Computed values

Q: What does transition-state theory on optB88-vdW//r2SCAN+rVV10 give for the reaction [C6H5N]H* + ZnEt2 → [C6H5N]ZnEt* + C2H6 (ZnEt2 = diethylzinc) at a full inhibitor layer of aniline (bound by aniline + OH* → C6H6N* + H2O; 4.2 per nm²) on amorphous HfO2 with 6.7 OH/nm² (at a gas pressure of 10 Pa, in a 1.19 nm² simulation cell) (remark: not checked against measurements; one patch of a glass that a learned potential made; with estimated vibrations)?
A: The log10 of the rate constant of the reaction from the adsorbed state in s⁻¹ (250 °C) is -5.1.

Task: estimate the transition-state theory on HSE06-D3(BJ)//r2SCAN+rVV10 result for the reaction O-[C5H10F3Si]* + MoO2Cl2 → O-MoOCl2(O[C5H10F3Si])* at a full inhibitor layer of (dimethylamino)dimethyl(3,3,3-trifluoropropyl)silane (bound by SiMe2(C2H4CF3)(NMe2) + H* → SiC5H10F3* + C2H7N; 2.1 per nm²), less one molecule per cell, on amorphous SiO2 with 4.1 OH/nm² (at a gas pressure of 10 Pa, in a 1.45 nm² simulation cell) (remark: not checked against measurements; one patch of a glass that a learned potential made; the slab has a lower form; with estimated vibrations).
Answer: log10 of the rate constant of the reaction from the adsorbed state in s⁻¹ (400 °C) -0.1